We ran HISS on a FeNi2(0 0 1) slab in No. 63 (thickness t = 7.0 Å) (remark: doubtful: the cells may be in different spin or electronic states, so their differences needn't come from the stated change) and found that its density of states within about 0.2 eV of the Fermi level is 0.199 states/eV per atom, its spin polarisation near the Fermi level is 10.69 % and its largest spin moment on one atom is 3.468 μB.

We ran TM on a film with its surfaces parallel to the (10-10) planes of Mg5Cu (~9 Å thick ({11-20} of the parent hexagonal lattice), outermost Mg replaced by Zn) (remark: doubtful) and found that its density of states within about 0.2 eV of the Fermi level is 0.434 states/eV per atom.

When the (11-20) surface of BaSr2Mg2In2 in R-3m (13.0 Å film) is calculated with r2SCAN+SOC, the density of states within about 0.2 eV of the Fermi level is 0.695 states/eV per atom.

We ran r2SCAN+rVV10 on a LaNiAu2(0 0 1) slab in No. 63 (thickness t = 3.7 Å) and found that its density of states within about 0.2 eV of the Fermi level is 0.628 states/eV per atom.

When YAu in No. 63 is calculated with HSE06 hybrid DFT, the density of states within about 0.2 eV of the Fermi level is 0.647 states/eV per atom and the mean Fermi velocity is 4.229 10⁵ m/s.

We ran DFT-LDA on the (001) surface of ScPtAg in P4/nmm (8.7 Å film) and found that its density of states within about 0.2 eV of the Fermi level is 0.644 states/eV per atom.

We ran BEEF-vdW on an AgCu3(1 1 0) slab in No. 123 (thickness t = 5.7 Å) (remark: doubtful) and found that its density of states within about 0.2 eV of the Fermi level is 0.392 states/eV per atom.

We ran r2SCAN meta-GGA on Co3PdNi in No. 63 and found that its density of states within about 0.2 eV of the Fermi level is 0.737 states/eV per atom, its spin polarisation near the Fermi level is -63.10 % and its largest spin moment on one atom is 2.014 μB.

When a (001) film of ScAs (about 14 Å thick, with Y for the outermost Sc) is calculated with GGA-PBEsol, the density of states within about 0.2 eV of the Fermi level is 0.139 states/eV per atom.

We ran HSE06 hybrid DFT on a Rh2Si(1 0 0) slab in No. 62 (thickness t = 10.7 Å) and found that its density of states within about 0.2 eV of the Fermi level is 0.508 states/eV per atom.

We ran r2SCAN+SOC on an Y2Pt3Cu(10-10) slab in No. 194 (thickness t = 9.4 Å) and found that its density of states within about 0.2 eV of the Fermi level is 0.532 states/eV per atom.

We ran BLYP on a hcp aluminum(10-11) slab in No. 194 (thickness t = 6.5 Å) and found that its density of states within about 0.2 eV of the Fermi level is 0.455 states/eV per atom.